Computed values

- cadmium mercury sulfide (CdHg$_2$S$_3$) in P3m1, Cd-site In (InCd), substituted fraction x = 1/4: GGA-PBE (remark: doubtful) substitutional energy 0.3 eV
- tungsten molybdenum silicide (WMoSi$_4$) in P2, W-site Ta (TaW) (site 2 of 3), substituted fraction x = 1/6: GGA-PBE substitutional energy -0.6 eV
- mercury zinc sulfide (HgZnS$_2$) in Cm, S-site Se (SeS) (site 3 of 6), substituted fraction x = 1/18: TPSS (remark: doubtful: it includes the strain energy of another functional's geometry) substitutional energy 0.0 eV
- layered hexagonal AlN, Al-site Ge (GeAl), substituted fraction x = 1/16: PET-OMat-S+D3(BJ) (machine-learned potential) substitutional energy 4.3 eV
- As, substitutional Te dopant (TeAs) in a sheet, +2% in-plane biaxial strain, 1 in 32 substituted: GGA-PBEsol (remark: doubtful: it includes the strain energy of another functional's geometry) substitutional energy 0.8 eV
- GeSb$_2$Te$_4$, Ge-site Ga (GaGe) in a sheet, substituted fraction x = 1/4: GGA-PBEsol (remark: doubtful) substitutional energy 0.1 eV
- MoTaCN in P3m1, Ta-site W (WTa) (next to 6 C), substituted fraction x = 1/8: GGA-PBE substitutional energy 0.5 eV
- hafnium niobium carbide (HfNbC$_2$) in Pmmm, Hf-site Zr (ZrHf), +0.8% biaxial strain in the (100) plane (cubic {110}), 1 in 8 substituted: PET-OMat-S (machine-learned potential) substitutional energy 0.2 eV